Computed values

At the r2SCAN+U+rVV10 level, Li7W5O16 (P1) shows a formation enthalpy of -2.23 eV/atom.
At the r2SCAN+rVV10 level, BeSnTe$_4$Tl$_2$ (I$\bar{4}$2m) shows a total magnetic moment per atom of 0.00 μ_B/atom.
According to r2SCAN+rVV10, Cl$_4$LiNd (I4$_1$/a) has a V/N of 23.6 Å^3/atom.
At the r2SCAN level, mu-Fe$_7$Nb$_6$ (R$\bar{3}$m) shows a V/N of 14.5 Å^3/atom.
At the phonons at Γ and the response to a field (r2SCAN+rVV10) level, 1T-Se$_2$Zr (P$\bar{3}$m1) (temperature: 900, bands: hse06, carriers: electrons, doping: 19) shows a static permittivity entered in the AMSET transport calculation of 40.2 and an effective polar-mode energy E$_{po}$ of 30 meV.
At the r2SCAN level, PSnSr (P4/nmm) shows a total magnetic moment per atom of 0.00 μ_B/atom.
According to r2SCAN+rVV10, BiLaSn (Cmcm) has a width of the hyperbolic energy window of 0.00 eV, a metric chroma (C*) of 3, a CIELAB lightness of 74, a CIE a* of 3, a color coordinate b* of -1 and a lowest plasma energy ħω_p over all polarisations of 1.85 eV.
At the Boltzmann equation in r2SCAN, with Sr's mass set to 40.1 level, orthorhombic O$_3$SnSr (Pnma) (temperature: 300, mass of: Sr, mass: 40.1) shows an orientation-averaged phonon thermal conductivity at 300 K from the Boltzmann transport equation using r²SCAN and a modified mass for one element of 5.66 W/m-K, a largest principal value of the r2SCAN BTE lattice thermal conductivity tensor at 300 K with the mass of one element artificially altered of 5.68 W/m-K, a lowest directional κ$_L$ at 300 K (r2SCAN, phonon BTE, mass of one element altered) of 5.65 W/m-K, a κ$_{lat}$ anisotropy ratio (max/min) at 300 K from the r2SCAN phonon BTE with mass substitution on a single element of 1.00, an isotopically pure average lattice thermal conductivity at 300 K (r2SCAN, BTE, one element's mass changed) of 5.70 W/m-K and a r²SCAN BTE mode-averaged phonon linewidth normalized by frequency at 300 K with mass substitution on one element of 2.15 %.
At the HSE06 level, trigonal As$_2$Mg$_3$ shows a theoretical smallest direct gap of 1.73 eV. When As2Mg3 (cubic, Ia-3) is measured, the band gap is 2.6 eV.
At the r2SCAN level, the MnN(111) surface (F$\bar{4}$3m) shows a surface energy γ of 1.23 J/m^2.
According to vdW-DF2, C$_6$H$_2$F$_4$ (P2$_1$/c) has a theoretical smallest direct gap of 4.09 eV.
According to HSE06, Cs$_2$I$_4$Zn (Pnma) has a theoretical smallest direct gap of 4.34 eV and a theoretical band-gap energy (incl. SOC) of 4.07 eV.
At the G0W0 from r2SCAN (with r2SCAN's spin-orbit coupling added) level, In$_4$SnTe$_7$ (Pmn2$_1$) shows a minimum vertical band gap from one-shot GW with spin-orbit coupling of 1.74 eV and a theoretical difference between the direct and fundamental band gaps (G0W0+SOC) of 0.05 eV.
At the r2SCAN+rVV10 level, In$_4$S$_8$Sb (Cm) (remark: the magnetic order is undecided) shows a total magnetic moment per atom of 0.08 μ_B/atom.
According to r2SCAN, Cu$_3$S$_8$Ta$_2$Tl$_3$ (C2) has a high-frequency dielectric constant ε$_∞$ (r2SCAN) of 5.96.
At the r2SCAN level, double perovskite Cl$_6$Cs$_2$InNa shows a bulk modulus K of 23 GPa.
At the r2SCANh level, 6H-perovskite Ba$_3$MgO$_9$Sb$_2$ shows a static dielectric constant κ of 16.6. When it is measured, the static permittivity is 21.5 (ceramic, at 5.1 GHz).
At the r2SCAN+U with independent particles and r2SCAN+U's gap level, HfV2O6 (C2/m) shows a polarization anisotropy of the absorption onset of 0.51 eV, a high-frequency dielectric constant ε$_∞$ in the independent-particle approximation of 4.87, a linear absorption coefficient at a wavelength of 589 nm of 4.70 per μm and a maximum theoretical power conversion efficiency (PCE) of a solar absorber layer 30 nm thick of 5.1 %.
According to r2SCAN, SiO2 (I-42d) has a total magnetic moment per atom of 0.00 μ_B/atom.
According to r2SCAN, the Ag$_2$RuSc$_8$(110) surface (C2/m) has a surface energy γ of 1.19 J/m^2.
At the r2SCAN+U level, inverse spinel FeGa$_2$O$_4$ (Imma) shows a V/N of 10.4 Å^3/atom.
At the r2SCAN+rVV10 level, Pt3Bi2Se2 (I213) shows a total magnetic moment per atom of 0.00 μ_B/atom.
According to r2SCAN, the (110) surface of MgAg2In (Fm-3m) has an E$_{vac}$ − E$_F$ of 4.29 eV.
At the r2SCAN level, the In$_4$MnNi$_2$(113) surface (P4/mmm) shows a surface energy γ of 1.08 J/m^2.
At the at 0 K, r2SCAN level, BO$_6$Sc$_3$ (Cmc2$_1$) shows a largest clamped electro-optic coefficient of 2.12 pm/V, a maximum clamped EO figure of merit n³r/ε$_r$ (ε$_r$ in the field direction) of 1.07 pm/V and a maximum clamped electro-optic figure of merit n³r of 17.8 pm/V.
At the r2SCAN level, Ti3AlO (titanium aluminum oxide) (No. 63) shows a ξ$_{clean}$ (r²SCAN) of 685 nm, a λ$_L$ (clean limit, r2SCAN) of 77 nm, a λ⟨ω²⟩ (r2SCAN) of 367 meV² and an ω$_{log}$ (r2SCAN) of 24.9 meV.
According to HSE06, NdBiO2Br2 (P4/nmm) (remark: 4f levels left out) has a theoretical smallest direct gap of 3.59 eV.
According to r2SCAN, F$_5$OV$_2$ (P1) has a V/N of 12.5 Å^3/atom.
At the r2SCAN+rVV10 level, CrN$_5$Sr$_5$ (C2/m) shows a V/N of 21.1 Å^3/atom.
At the Boltzmann equation in PET-MAD, on a structure that the potential relaxed and DFT didn't level, BaO$_3$Ta (Pm$\bar{3}$m) (temperature: 300) shows a relative coherence contribution to the lattice thermal conductivity at 300 K (BTE, machine-learned potential) of 1.01 %, a τ$_{4ph}$⁻¹/τ$_{tot}$⁻¹ for heat-carrying phonons at T = 300 K (machine-learned potential, Boltzmann equation) of 8.8 %, a Λ$_{50}$ at 300 K (phonon BTE, MLIP) of 33.8 nm, a BTE-calculated a-axis lattice thermal conductivity κ$_L$ at T = 300 K using a machine learning potential (MLP) of 18.41 W/m-K, a lattice thermal conductivity along the b axis at 300 K from the Boltzmann transport equation with a machine-learning potential of 18.41 W/m-K and a c-axis lattice thermal conductivity at 300 K from the Boltzmann transport equation with a machine-learned potential of 18.41 W/m-K.
At the r2SCAN+rVV10 level, HgTe$_3$Y$_4$ (R$\bar{3}$m) shows a formation enthalpy of -1.31 eV/atom.
At the r2SCAN+rVV10 level, the KO$_3$RbSn$_2$(0001) surface (R$\bar{3}$m) (remark: may be polar) shows a surface energy γ of 0.60 J/m^2.